Compound  Space group  System  Theory  Remark  Result  lab value
MoLiCs2F6  Fm-3m, #225  -  r²SCAN  -  net spin moment 0.3 Bohr magnetons per atom  -
HfZrO4  Pmmn  -1% biaxial strain in the (001) plane  HSE06@PBE  -  theoretical lowest direct bandgap 6.358 eV  -
Zn2SeTe  P3m1  +1% biaxial strain in the (0001) plane  rSCAN  -  theoretical lowest direct bandgap 1.026 eV  unstrained ZnSe0.5Te0.5 (alloy, F-43m): band gap 2.12 eV
CdMgSSe  P3m1, #156  lattice parameters set to MgZnSSe values  HSE  -  theoretical lowest direct bandgap 2.635 eV  -
Sn3Si5  P-43m, #215  -  GGA-PBEsol  -  theoretical band gap 0.4 eV  -
KCsHCl  P4mm, #99  uniaxial [001] strain of +2.4%, laterally clamped  DFT-LDA  doubtful  hole effective mass (harmonic mean over directions) 1.102 m₀  -
VMoSi2  Pmmm  -  GGA-PBEsol  -  V/N 13 A^3/atom  -
edgarbaileyite (Hg6Si2O7)  -  [010] axis strained uniaxially by -1%  GGA-PBE  -  theoretical band gap 1.5 eV  -